## IrPtSi (F-43m)
PET-OMAD-S (machine-learned potential) results
longitudinal wave velocity of the polycrystalline aggregate: 4.804 km/s
transverse acoustic velocity vT in polycrystalline form: 2.369 km/s
elastic-constant Debye temperature TD: 323.0 K

## trinickel nitride (P-6m2)
PBEsol results
longitudinal wave velocity of the polycrystalline aggregate: 6.331 km/s
transverse acoustic velocity vT in polycrystalline form: 3.197 km/s
elastic-constant Debye temperature TD: 505.7 K

## Mg2Cd4SeSTe4 (C2)
r2SCAN results
longitudinal wave velocity of the polycrystalline aggregate: 3.642 km/s
transverse acoustic velocity vT in polycrystalline form: 1.787 km/s
elastic-constant Debye temperature TD: 195.8 K

## Sr4Cd (Pm-3m)
PET-OMat-S (machine-learned potential) results
longitudinal wave velocity of the polycrystalline aggregate: 2.724 km/s
transverse acoustic velocity vT in polycrystalline form: 1.451 km/s
elastic-constant Debye temperature TD: 128.3 K

## calcium magnesium titanium oxide (CaMgTi4O8) (Amm2)
GFN1-xTB (tight binding) results
longitudinal wave velocity of the polycrystalline aggregate: 6.738 km/s
transverse acoustic velocity vT in polycrystalline form: 3.778 km/s
elastic-constant Debye temperature TD: 621.4 K

## intermetallic AgCu7 (Fm-3m)
PET-OMat-S (machine-learned potential) results
longitudinal wave velocity of the polycrystalline aggregate: 4.556 km/s
transverse acoustic velocity vT in polycrystalline form: 2.141 km/s
elastic-constant Debye temperature TD: 308.2 K

## intermetallic MgNbRuIr (F-43m)
LDA results
longitudinal wave velocity of the polycrystalline aggregate: 5.774 km/s
transverse acoustic velocity vT in polycrystalline form: 3.097 km/s
elastic-constant Debye temperature TD: 419.0 K

## W2SiGe3 (C2)
PBEsol results
longitudinal wave velocity of the polycrystalline aggregate: 5.267 km/s
transverse acoustic velocity vT in polycrystalline form: 2.833 km/s
elastic-constant Debye temperature TD: 385.7 K

## beryllium magnesium zinc telluride (BeMgZn2Te4) (P-42m)
BEEF-vdW results
longitudinal wave velocity of the polycrystalline aggregate: 3.832 km/s
transverse acoustic velocity vT in polycrystalline form: 2.101 km/s
elastic-constant Debye temperature TD: 226.0 K

## Ru4Al3Ga (Im-3m)
LDA results
longitudinal wave velocity of the polycrystalline aggregate: 6.630 km/s
transverse acoustic velocity vT in polycrystalline form: 3.611 km/s
elastic-constant Debye temperature TD: 510.6 K

## Ca2AgAs (Fm-3m)
PBEsol results
longitudinal wave velocity of the polycrystalline aggregate: 4.419 km/s
transverse acoustic velocity vT in polycrystalline form: 2.557 km/s
elastic-constant Debye temperature TD: 296.1 K

## Ga5NP3As (Imm2)
PBEsol results
longitudinal wave velocity of the polycrystalline aggregate: 5.886 km/s
transverse acoustic velocity vT in polycrystalline form: 3.374 km/s
elastic-constant Debye temperature TD: 421.8 K

## intermetallic CaYIr3Rh (R3m)
PBEsol results
longitudinal wave velocity of the polycrystalline aggregate: 4.765 km/s
transverse acoustic velocity vT in polycrystalline form: 2.423 km/s
elastic-constant Debye temperature TD: 311.9 K

## cesium sodium selenide (Cs3NaSe) (Pm-3m)
PET-MAD-S 1.6 (machine-learned potential) results
longitudinal wave velocity of the polycrystalline aggregate: 2.069 km/s
transverse acoustic velocity vT in polycrystalline form: 1.043 km/s
elastic-constant Debye temperature TD: 84.19 K

## MgBeSi2As4 (I-4)
PBEsol results
longitudinal wave velocity of the polycrystalline aggregate: 5.651 km/s
transverse acoustic velocity vT in polycrystalline form: 3.158 km/s
elastic-constant Debye temperature TD: 378.9 K

## Ra2ZnWO6 (Fm-3m)
PET-MAD-S 1.6 (machine-learned potential) results
longitudinal wave velocity of the polycrystalline aggregate: 4.134 km/s
transverse acoustic velocity vT in polycrystalline form: 2.308 km/s
elastic-constant Debye temperature TD: 315.4 K